First-principles data

LaNbO4 in I41/a by r²SCAN -> La-projected mean phonon frequency 137 cm^-1, Nb-projected mean phonon frequency 261 cm^-1, O-projected mean phonon frequency 408 cm^-1
Gd3NCl6 in P-1 by r2SCAN and HSE06 -> ε∞ 3.59, ionic dielectric constant 8.32, index of refraction (n) 1.90, optical birefringence 0.053, sub-bandgap reflectance 0.096, electronic dipole polarizability 26.9 Å³ per formula unit
La2ScTaO7 in Imma, electron transport by r2SCAN with spin–orbit coupling -> Seebeck coefficient (1e+18 cm⁻³ doping, 600 K) -701 uV/K, Seebeck coefficient (1e+19 cm⁻³ doping, 600 K) -502 uV/K, Seebeck coefficient (1e+20 cm⁻³ doping, 600 K) -305 uV/K, Seebeck coefficient (1e+21 cm⁻³ doping, 600 K) -113 uV/K
Y2SiO4S in Pbcm by r²SCAN -> specific isochoric heat capacity cv at T = 298 K 0.490 J/(g K)
MoSeS in P-6m2 by HSE06 with spin–orbit coupling -> intrinsic S at T = 600 K (DOS scattering model) -368 uV/K, intrinsic S at T = 900 K (DOS scattering model) -298 uV/K
Zn3P2S8 in P-4n2, 600 K by r²SCAN -> 50% thermal conductivity accumulation frequency at 100 nm grain size 46 cm^-1, 90% thermal conductivity accumulation frequency at 100 nm grain size 72 cm^-1
Na3InCl6 in P-31c by r2SCAN+rVV10 and r2SCAN -> electron polaron coupling constant α 3.71, Eb (electron polaron) 114 meV, electron polaron effective mass 1.7 m_e, average energy of the polar longitudinal-optic modes 29 meV
ScAu2 in I4/mmm by r²SCAN -> plasma frequency 4.6 eV, square root of the mean-square Fermi velocity 0.67 ×10⁶ m/s, electronic density of states N(EF) for both spin directions 0.33 per eV per atom, dimensionless electron–phonon coupling (EPC) strength λ 0.18, electron-phonon coupling parameter for transport 0.19, phonon energy at which the cumulative transport electron-phonon coupling reaches half its total 11 meV
KLiTmF5 in P2_1/c, 300 K by r²SCAN -> grain-interior phonon thermal conductivity parallel to a at 100 nm grain size 2.0 W/(m·K), lattice thermal conductivity along the b axis within a single 100 nm grain 1.4 W/(m·K), κL along c in a single 100 nm grain 2.1 W/(m·K)
ordered MgTe0.8S0.2 in I-4m2, holes by HSE06 with spin–orbit coupling -> Seebeck coefficient (1e+18 cm⁻³ doping, 600 K) 616 uV/K, Seebeck coefficient (1e+19 cm⁻³ doping, 600 K) 420 uV/K, Seebeck coefficient (1e+20 cm⁻³ doping, 600 K) 240 uV/K, Seebeck coefficient (1e+21 cm⁻³ doping, 600 K) 102 uV/K
β-ZnP2 in P2_1/c by r²SCAN -> highest polar LO phonon frequency 468 cm^-1
BaTiSi3O9 in P-6c2, electron transport by HSE06 with spin–orbit coupling (remark: The electrons are so heavy that they may hop rather than move in bands, which the calculation assumes) -> Seebeck coefficient (1e+18 cm⁻³ doping, 300 K) -823 uV/K, Seebeck coefficient (1e+19 cm⁻³ doping, 300 K) -624 uV/K, Seebeck coefficient (1e+20 cm⁻³ doping, 300 K) -426 uV/K, Seebeck coefficient (1e+21 cm⁻³ doping, 300 K) -231 uV/K
NaAg(NO2)2 in Fdd2 by r²SCAN (remark: signs depend on the cell's orientation) -> e15 coefficient -0.09 C/m², e24 coefficient 0.03 C/m², e31 coefficient 0.04 C/m², e32 coefficient -0.04 C/m², e33 coefficient -0.02 C/m²
Ag2HgGeS4 in I-42m by r²SCAN -> ε∞ 7.87, ionic dielectric constant 6.21, index of refraction (n) 2.81, optical birefringence 0.071, sub-bandgap reflectance 0.225, electronic dipole polarizability 30.8 Å³ per formula unit
AgZn2GaSe4 in I-42m by r²SCAN -> static k value 10
BaBe2Si2O7 in Pmn21 by r²SCAN (remark: signs depend on the cell's orientation) -> electronic contribution to the Pockels coefficient r23 0.26 pm/V, electronic contribution to the Pockels coefficient r42 0.27 pm/V, electronic contribution to the Pockels coefficient r13 0.16 pm/V, electronic contribution to the Pockels coefficient r33 -0.40 pm/V, electronic contribution to the Pockels coefficient r51 0.16 pm/V